DFT results

trigonal TiVMoN3 in P3m1 | SevenNet-0 (machine-learned potential) | mean atomic volume: 9.6 Å³/atom
orthorhombic K2Au4CdS4 in Ibam, (010) biaxial strain, ε = +1% | DFT (PBE) | hole conductivity effective mass (directional harmonic mean): 1.589 m_0